DFT results

Task: estimate the PBEsol result for ordered Ba0.5Sr0.5O (R-3m) (+2.25% shear strain between [0001] and [11-20]) (remark: without LO-TO splitting).
Answer: highest phonon wavenumber at q = 0 (without LO–TO splitting) 410 cm^-1

Task: estimate the PET-MAD-S 1.6 (machine-learned potential) result for cubic K2SnBr6 (Fm-3m) (-1.5% biaxial strain in the (110) plane) (remark: without LO-TO splitting).
Answer: highest phonon wavenumber at q = 0 (without LO–TO splitting) 221 cm^-1

Task: estimate the PBE result for WTeO6 (P4mm) (remark: without LO-TO splitting).
Answer: highest phonon wavenumber at q = 0 (without LO–TO splitting) 955 cm^-1

Task: estimate the r2SCAN result for rock salt GeC (Fm-3m) (-1.5% biaxial strain in the (001) plane) (remark: without LO-TO splitting).
Answer: highest phonon wavenumber at q = 0 (without LO–TO splitting) 255 cm^-1

Q: What does PBE give for MgGeN2 (R-3m) (-0.8% uniaxial strain along [0001]) (remark: without LO-TO splitting)?
A: The highest phonon wavenumber at q = 0 (without LO–TO splitting) is 657 cm^-1.

Q: What does PET-OMAD-S (machine-learned potential) give for GeBi2SeTe3 (Imm2) (remark: without LO-TO splitting)?
A: The highest phonon wavenumber at q = 0 (without LO–TO splitting) is 165 cm^-1.

Task: estimate the PET-OMAD-S (machine-learned potential) result for YGaN2 (P3m1) (remark: without LO-TO splitting).
Answer: highest phonon wavenumber at q = 0 (without LO–TO splitting) 623 cm^-1

Task: estimate the PBEsol result for Na2NiO2 (Immm) (+1% uniaxial strain along [100]) (remark: without LO-TO splitting).
Answer: highest phonon wavenumber at q = 0 (without LO–TO splitting) 593 cm^-1

Q: What does PBEsol give for WNi (P4/mmm) (remark: without LO-TO splitting)?
A: The highest phonon wavenumber at q = 0 (without LO–TO splitting) is 225 cm^-1.

Q: What does PET-OMat-S (machine-learned potential) give for AgCuAl3 (P3m1) (remark: without LO-TO splitting)?
A: The highest phonon wavenumber at q = 0 (without LO–TO splitting) is 322 cm^-1.

Q: What does PET-OMat-S (machine-learned potential) give for NbCu (R-3m) (remark: without LO-TO splitting)?
A: The highest phonon wavenumber at q = 0 (without LO–TO splitting) is 221 cm^-1.

Q: What does MACE-MPA-0 (machine-learned potential) give for PbCuS2 (P4/mmm) (remark: without LO-TO splitting)?
A: The highest phonon wavenumber at q = 0 (without LO–TO splitting) is 259 cm^-1.